First-principles data

crystal	space group	case	theory	result
CaSrTeSe	R3m	CB electrons	HSE06 + spin-orbit coupling	Seebeck coefficient at 300 K and a carrier concentration of 1e+18 cm⁻³ -482 uV/K; Seebeck coefficient at 300 K and a carrier concentration of 1e+19 cm⁻³ -287 uV/K; Seebeck coefficient at 300 K and a carrier concentration of 1e+20 cm⁻³ -116 uV/K; Seebeck coefficient at 300 K and a carrier concentration of 1e+21 cm⁻³ -28 uV/K
Sc2Sr3O6	I4/mmm	hole transport	r2SCAN + spin-orbit coupling	Seebeck coefficient at 300 K and a carrier concentration of 1e+18 cm⁻³ 564 uV/K; Seebeck coefficient at 300 K and a carrier concentration of 1e+19 cm⁻³ 366 uV/K; Seebeck coefficient at 300 K and a carrier concentration of 1e+20 cm⁻³ 170 uV/K; Seebeck coefficient at 300 K and a carrier concentration of 1e+21 cm⁻³ 53 uV/K
Cd2HgS3	Cc	CB electrons	HSE06 + spin-orbit coupling	Seebeck coefficient at 300 K and a carrier concentration of 1e+18 cm⁻³ -244 uV/K; Seebeck coefficient at 300 K and a carrier concentration of 1e+19 cm⁻³ -89 uV/K; Seebeck coefficient at 300 K and a carrier concentration of 1e+20 cm⁻³ -24 uV/K
CuAs3O8	C2/m	CB electrons	HSE06 + spin-orbit coupling	Seebeck coefficient at 300 K and a carrier concentration of 1e+18 cm⁻³ -448 uV/K; Seebeck coefficient at 300 K and a carrier concentration of 1e+19 cm⁻³ -254 uV/K; Seebeck coefficient at 300 K and a carrier concentration of 1e+20 cm⁻³ -89 uV/K; Seebeck coefficient at 300 K and a carrier concentration of 1e+21 cm⁻³ -19 uV/K